Calculated properties

We ran r2SCAN on the (312) surface plane of potassium tin telluride (KSnTe2) [No. 140] (remark: perhaps lowered by a distortion) and found that its surface energy γ is 0.16 J/m^2. We ran r2SCAN+rVV10 on the (211) surface plane of chalcopyrite copper aluminum disulfide and found that its surface energy γ is 0.97 J/m^2. When the (111) surface plane of barium yttrium fluoride (Ba3Y2F12) [No. 127] is calculated with r2SCAN, the surface energy γ is 0.63 J/m^2. When the (100) surface plane of lead cadmium oxide (PbCd2O4) [No. 55] is calculated with r2SCAN, the surface energy γ is 1.10 J/m^2. We ran r2SCAN on the (010) surface plane of lanthanum titanium oxide (La2Ti3O9) [No. 47] and found that its surface energy γ is 1.13 J/m^2. We ran r2SCAN on the (221) surface plane of GaV20Si4C7 [No. 35] and found that its surface energy γ is 2.75 J/m^2. We ran r2SCAN on the (012) surface plane of scandium indium oxide (Sc3InO2) [No. 59] and found that its surface energy γ is 1.21 J/m^2. When the (111) surface of Ca3Pt4Cd8 [Fm-3m] is calculated with r2SCAN, the surface energy γ is 0.83 J/m^2. When the (100) surface plane of BaTe2F10 [No. 15] is calculated with r2SCAN+rVV10, the surface energy γ is 0.23 J/m^2. When the (201) surface plane of barium copper telluride (BaCu2Te2) [No. 62] is calculated with r2SCAN+rVV10, the surface energy γ is 0.59 J/m^2. When the (01-12) surface plane of scandium hafnium nitride (Sc5Hf3N8) [No. 166] is calculated with r2SCAN+rVV10, the surface energy γ is 1.83 J/m^2. When the (001) surface plane of KTe2F9 [No. 2] is calculated with r2SCAN+rVV10, the surface energy γ is 0.25 J/m^2. We ran r2SCAN on the (31-1) surface of Bi2O2(SO4) [C2/c] and found that its surface energy γ is 0.47 J/m^2. When the (110) surface plane of palladium telluride (Pd5Te7) [No. 12] is calculated with r2SCAN, the surface energy γ is 0.31 J/m^2. We ran r2SCAN on the (001) surface of Rb16Hg7PdF32 [P4/mmm] and found that its surface energy γ is 0.22 J/m^2. When the (101) surface plane of rhenium gallium germanide (ReGaGe) [No. 129] is calculated with r2SCAN, the surface energy γ is 2.00 J/m^2. We ran r2SCAN on the (211) surface of Hf2OsRh [Fm-3m] and found that its surface energy γ is 2.24 J/m^2. We ran r2SCAN+rVV10 on the (100) surface plane of scandium titanium germanide (ScTiGe4) [No. 38] and found that its surface energy γ is 1.38 J/m^2. When the (012) surface of Ba2PdGe3 [Fmmm] is calculated with PBEsol, the surface energy γ is 0.68 J/m^2. We ran r2SCAN+rVV10 on the (100) surface plane of AlSb15Br48 [No. 8] and found that its surface energy γ is 0.19 J/m^2. We ran r2SCAN+rVV10 on the (110) surface plane of wurtzite-stannite MgCu2SiSe4 and found that its surface energy γ is 0.42 J/m^2. We ran r2SCAN on the (010) surface plane of YIrCd2 intermetallic [No. 63] and found that its surface energy γ is 1.03 J/m^2. We ran r2SCAN on the (001) surface plane of TaGdNaKO5 [No. 129] and found that its surface energy γ is 0.65 J/m^2. We ran PBEsol on the (114) surface plane of La3Pd4Zn4 intermetallic [No. 71] and found that its surface energy γ is 1.08 J/m^2. We ran r2SCAN on the (010) surface of Y3Ni2Al9 [Immm] (no spin) and found that its surface energy γ is 1.43 J/m^2. We ran r2SCAN+rVV10 on the (01-1) surface plane of magnesium chloride (MgCl6) [No. 2] and found that its surface energy γ is 0.22 J/m^2. We ran r2SCAN on the (100) surface plane of HoZr3Ir2 intermetallic [No. 227] and found that its surface energy γ is 1.65 J/m^2. When the (101) surface plane of silver copper aluminum sulfide (AgCuAl2S4) [No. 82] is calculated with r2SCAN, the surface energy γ is 0.54 J/m^2. When the (311) surface plane of TiVRe2 intermetallic [No. 225] is calculated with r2SCAN, the surface energy γ is 3.55 J/m^2. We ran r2SCAN on the (10-12) surface plane of iridium germanide (IrGe4) [No. 152] and found that its surface energy γ is 1.05 J/m^2. When the (11-2) surface plane of TaPd5 intermetallic [No. 12] is calculated with r2SCAN, the surface energy γ is 1.79 J/m^2. We ran r2SCAN on the (11-1) surface of CaNbF6 [R-3m] and found that its surface energy γ is 0.27 J/m^2.